LDA gives monoclinic Sc6Ir3RhCu2 (Cm, No. 8) (remark: doubtful: it includes the strain energy of another functional's geometry) an excess enthalpy over a mechanical mixture of Cmmm Sc3Ir2Cu and Cmmm Sc3Rh2Cu of -2.845 meV per atom.
HSE06 gives triclinic Y3NiAl3 (P-1, No. 2) an average DOS within approximately ±0.4 eV of the Fermi level of 0.639 states/eV per atom.
r²SCAN predicts that triclinic Ag2Si4Bi5As (P1, No. 1) has a computed band gap of 0.00 eV.
EAM (force field) gives Ni7PtCu (Fmm2) an aggregate shear-wave velocity V_S of 2.678 km s⁻¹ and a Debye temperature from elastic wave velocities of 399.5 K.
LDA predicts that orthorhombic Ti3Ni2Si3 (Cmcm, No. 63) has an average DOS within approximately ±0.4 eV of the Fermi level of 0.672 states/eV per atom.
SevenNet-0 (machine-learned potential) predicts that Ga substituting for In in Mg2HfIn (P4/mmm) (1 in 8) has an energy of substitution of -0.29 eV.
r²SCAN gives Sn-site Ag (site 1 of 2) in rhombohedral SnS2 (R-3m, No. 166) (1 of 12 replaced) (remark: doubtful: the moment doesn't fit the electron count, so bands are partly filled on this k-mesh) a total spin magnetic moment of the cell of 0.778 μB and a largest local spin magnetic moment μ_spin of 0.140 μB.
HSE06 predicts that rhombohedral Rb3NbSe3Te (R3m, No. 160) has a computed maximum bandgap in the neighbourhood of the Fermi energy of 2.605 eV and a computed E_LUMO − E_HOMO of 2.605 eV.
PET-OMAD-S (machine-learned potential) predicts that the (11-20) surface of LaAuAs (P3m1) (11.0 Å film) has a γ_surf of 0.73 J/m^2.
GGA-PBEsol predicts that monoclinic Ti2Si3Ge (C2, No. 5) has a cell volume per atom of 14.3 Å3/atom.
GGA-PBEsol gives a (100) film of InGa3 (about 8 Å thick ({110} on the underlying tetragonal axes), with Zn for the outermost Ga) an average nearest-neighbor distance of 2.844 angstrom, a thickness d from the bottommost to the topmost atom of 6.843 angstrom and a shortest interatomic distance between a substituted site and the remainder of the film of 2.801 angstrom.
HSE06 gives the (100) surface of stannite Ag2CdGeSe4 (11.7 Å thick layer) an average nearest-neighbor distance of 2.439 angstrom, a vertical distance between the film's topmost and bottommost nuclei of 12.08 angstrom and a minimum nearest-neighbour distance of 2.303 angstrom.
N12 predicts that HfCo2Al5 (I4/mmm) has an average DOS within approximately ±0.2 eV of the Fermi level of 0.476 states/eV per atom.
mBEEF gives AlB2-type HfB2 (P6/mmm, No. 191) an average DOS within approximately ±0.4 eV of the Fermi level of 0.089 states/eV per atom.
r²SCAN gives Nb3Zr3GeSi2 (P-62m) a computed band gap of 0.00 eV.
PET-OMat-S (machine-learned potential) predicts that Co-site Pt (12-fold site) in hexagonal Co2Al5 (P6_3/mmc, No. 194) (1 of 8 replaced) has an energy of substitution of -0.86 eV.
HSE06 predicts that Ge4Se7O (P1) has a mass density of 4.348 g/cm³, an average nearest-neighbor distance of 2.203 angstrom, a cell length a of 6.152 angstrom, a lattice parameter b of 6.194 angstrom, a cell parameter along the c axis of 8.636 angstrom and an average distance from O to its 2 nearest neighbors of 1.775 angstrom.
r²SCAN predicts that the neutral Mg vacancy (site 2 of 3) in monoclinic Mg9LaY2 (C2/m, No. 12) (36-atom host supercell, chemical potentials taken from the elemental phases) has an E_form of 0.99 eV.
GGA-PBEsol predicts that a neutral Se vacancy (next to 4 Ca) in BaCa2ZnSe4 (Cmcm) (32-atom cell, from the pure elements) has an E_form of 4.21 eV.
r²SCAN+SOC predicts that tetragonal Mg3Pt4Zn (I4/mmm, No. 139) has an average DOS within approximately ±0.4 eV of the Fermi level of 0.233 states/eV per atom.
HSE06 predicts that the neutral Rh vacancy (site 4 of 4) in tetragonal Ti2IrRh9 (P4/mmm, No. 123) (48-atom host supercell, chemical potentials taken from the elemental phases) (remark: doubtful: it includes the strain energy of another functional's geometry) has an E_form of 2.84 eV.
r²SCAN gives the (110) surface of tetragonal Ti4FeZn (P4/mmm, No. 123) (8.3 Å thick layer) (remark: doubtful) a work function of 3.98 eV.
HSE06 gives the (010) surface of monoclinic Hg3ZnS4 (Cm, No. 8) (8.1 Å thick layer) an electron affinity χ of 4.39 eV.
HSE06 gives the (010) surface of orthorhombic K2PdF3Br (Amm2, No. 38) (9.9 Å thick layer) a γ_surf of 0.31 J/m^2.